monoclinic Hf₃NbN₄ (C2/c, no. 15); GGA-PBEsol; density of states within about 0.4 eV of the Fermi energy: 0.310 states/eV per atom
CsCl-type RhIn (Pm3̄m, no. 221), Ta-for-Rh substitution, 3.12% Ta; GGA-PBEsol; density of states within about 0.4 eV of the Fermi energy: 0.471 states/eV per atom
rhombohedral RuCo₃Ge₃Si (R3, no. 146), neutral Ge on the Ru site, 32-atom cell; vdW-DF2; density of states within about 0.4 eV of the Fermi energy: 0.504 states/eV per atom; net spin magnetization integrated over the cell: 0.002 Bohr magnetons; largest single-site spin moment (m_max): 0.000 Bohr magnetons
VW2CN2 (P3m1), neutral C vacancy, 24-atom cell; vdW-DF3-opt1; density of states within about 0.4 eV of the Fermi energy: 0.405 states/eV per atom
orthorhombic Ti₆RhCu (Fmmm, no. 69), Ag-for-Cu substitution, 1 in 4; HSE; density of states within about 0.4 eV of the Fermi energy: 0.689 states/eV per atom
tetragonal Ca₅Ge₃ (I4/mcm, no. 140), As-for-Ge substitution (9-fold site), 1 in 12; GGA-PBEsol; density of states within about 0.4 eV of the Fermi energy: 0.381 states/eV per atom
monoclinic Mg₁₁ZnSc (C2/m, no. 12); HSE; density of states within about 0.4 eV of the Fermi energy: 0.351 states/eV per atom
monoclinic SrAuSbSe₃ (P2₁/m, no. 11), Y-for-Sr substitution, 1 in 4; HSE; density of states within about 0.4 eV of the Fermi energy: 0.099 states/eV per atom
θ-Al₂Cu; GGA-PBEsol; density of states within about 0.4 eV of the Fermi energy: 0.347 states/eV per atom
tetragonal Be₇FeCu₈ (I4/mmm, no. 139), close pair; GGA-PBEsol; density of states within about 0.4 eV of the Fermi energy: 0.330 states/eV per atom; spin polarisation in the vicinity of the Fermi level: -18.40 %; net spin magnetization integrated over the cell: 4.214 Bohr magnetons; largest single-site spin moment (m_max): 2.145 Bohr magnetons
tetragonal Ba₂IrAgN (P4/mmm, no. 123); GGA-PBEsol; density of states within about 0.4 eV of the Fermi energy: 0.379 states/eV per atom
tetragonal Ca₆LaTe₈ (I4/mmm, no. 139); GGA-PBEsol; density of states within about 0.4 eV of the Fermi energy: 0.371 states/eV per atom
hexagonal Hf₅Ge₃N (P6₃/mcm, no. 193), neutral Hf-site vacancy (17-fold site), 36-atom cell; HSE12; density of states within about 0.4 eV of the Fermi energy: 0.320 states/eV per atom
orthorhombic Ca₅Sn₃H (Fmmm, no. 69); r²SCAN; density of states within about 0.4 eV of the Fermi energy: 0.451 states/eV per atom
cubic MgY₃N (Pm3̄m, no. 221), neutral Mg-site vacancy, 40-atom cell; GGA-PBEsol; density of states within about 0.4 eV of the Fermi energy: 0.887 states/eV per atom
alpha-MoB₂ (P6/mmm, no. 191), neutral Mo-site vacancy, 24-atom cell; r²SCAN+rVV10 (remark: doubtful: the average over energy may be far from the value at the Fermi level itself, and can even change the other way); density of states within about 0.4 eV of the Fermi energy: 0.437 states/eV per atom
orthorhombic V₁₃W₃ (Amm2, no. 38), Nb-for-W substitution (next to 12 V and 2 W), 1 in 6; GGA-PBEsol; density of states within about 0.4 eV of the Fermi energy: 1.402 states/eV per atom
tetragonal PdNiCu (I4mm, no. 107), neutral Cu on the Ni site, 27-atom cell; HSE; density of states within about 0.4 eV of the Fermi energy: 0.275 states/eV per atom; spin polarisation in the vicinity of the Fermi level: -9.84 %; largest single-site spin moment (m_max): 1.018 Bohr magnetons
monoclinic Pd₅Zn₆ (C2/m, no. 12); HISS; density of states within about 0.4 eV of the Fermi energy: 0.242 states/eV per atom
tetragonal Y₂Ge₂Bi (P4/mbm, no. 127); HSE12s; density of states within about 0.4 eV of the Fermi energy: 0.455 states/eV per atom
Yb3Pt4 (R-3), neutral Pt vacancy (site 1 of 3), 28-atom cell; HSE (remark: doubtful: the average over energy may be far from the value at the Fermi level itself, and can even change the other way); density of states within about 0.4 eV of the Fermi energy: 1.334 states/eV per atom
monoclinic La₆AuAg (C2/m, no. 12), Pt-for-Ag substitution, 1 in 4; r²SCAN; density of states within about 0.4 eV of the Fermi energy: 1.146 states/eV per atom
rhombohedral Y₂Ir₃Ga (R3̄m, no. 166), neutral Ga on the Ir site, 24-atom cell; GGA-PBEsol (remark: doubtful: the average over energy may be far from the value at the Fermi level itself, and can even change the other way); density of states within about 0.4 eV of the Fermi energy: 0.570 states/eV per atom
tetragonal La₅Ag₂In (I4/mcm, no. 140), neutral La-site vacancy (14-fold site), 32-atom cell; r²SCAN; density of states within about 0.4 eV of the Fermi energy: 1.217 states/eV per atom
rhombohedral Hf₂Zr₂C₃O (R3̄m, no. 166), neutral C-site vacancy (next to 6 Hf), 32-atom cell; r²SCAN+SOC; density of states within about 0.4 eV of the Fermi energy: 0.261 states/eV per atom
tetragonal YZn₂Al₂ (I4/mmm, no. 139), neutral Ne at an interstitial site, 25-atom cell; vdW-DF3-opt2; density of states within about 0.4 eV of the Fermi energy: 0.282 states/eV per atom
WP2 (C2/m); HSE03; density of states within about 0.4 eV of the Fermi energy: 0.234 states/eV per atom
W3SnS4Se4 (Pm), neutral Se vacancy (site 1 of 4), 24-atom cell; rev-vdW-DF2; density of states within about 0.4 eV of the Fermi energy: 0.194 states/eV per atom
YCo2SiP (I4mm); GGA-PBEsol; density of states within about 0.4 eV of the Fermi energy: 0.679 states/eV per atom; spin polarisation in the vicinity of the Fermi level: 8.38 %; largest single-site spin moment (m_max): 0.215 Bohr magnetons
tetragonal IrRh₂Zn (I4̄m2, no. 119), neutral Rh on the Zn site, 32-atom cell; optPBE-vdW; density of states within about 0.4 eV of the Fermi energy: 0.874 states/eV per atom
Sr2AgZn4Ga3 (C222), Pb substituting for Ga (5-fold site), 1 in 9; AM05; density of states within about 0.4 eV of the Fermi energy: 0.411 states/eV per atom
orthorhombic La₂ScZn₃Ga₄ (C222, no. 21), Ag-for-Zn substitution (4-fold site), 1 in 9; HISS; density of states within about 0.4 eV of the Fermi energy: 0.305 states/eV per atom